Simulation summary

crystal; symmetry; system; functional; formation energy from the elements [eV per atom]
Fe1 S2 Tl1; No. 46; -; HSE06; -0.6
Lu2 Np1 Pt5 Sc2; No. 63; -; r2SCAN; -1.3
Li3 Lu1 Sb2; No. 164; -; r2SCAN; -0.9
Cu1 Lu1 S2; No. 8; -; r2SCAN; -1.5
Al1 Au1 Ba2 Si2; No. 187; -; r2SCAN; -0.6
Cs2Au2ICl5; Cmmm; -; r2SCAN+rVV10; -1.2
Be3 Ni2 Zr1; No. 191; -; r2SCAN; -0.4
F3 I1; No. 62; -; r2SCAN+D4; -1.4
Al7 Ga1 Y2; No. 12; -; r2SCAN; -0.4
Au2 Gd1 Mn1; No. 225; -; r2SCAN; -0.6
B6 Cr1 Mo1 Re1; No. 156; nonmagnetic calculation; r2SCAN; -0.4
Ag1 I3 K4; No. 221; -; r2SCAN+rVV10; -1.2
Hf2 Os1 Tc1; No. 225; -; PBEsol; -0.6
Eu1 Ru2; No. 227; -; r2SCAN; 0.0
F11 Mg1 Rb1 Zr2; No. 8; -; r2SCAN; -3.9
Ge1 O12 V5; No. 65; -; r2SCAN; -2.5
I1 La2 Ni2; No. 139; -; r2SCAN; -0.5
Ge1 Ru2 V1; No. 225; -; PBE; -0.3
Ac2 K2 S5 Zn1; No. 156; -; r2SCAN+rVV10; -1.9
Au1 Ba2 I5; No. 12; -; HSE06; -1.5
Br1 I1 Zr1; No. 51; -; r2SCAN+D4; -1.3
Al3 Fe1 Pd1 Rh3; No. 166; -; r2SCAN; -0.9
KCuFe2S4; Pc; -; r2SCAN; -0.7
Be1 Ir1 Ta1; No. 62; -; PBE; -0.4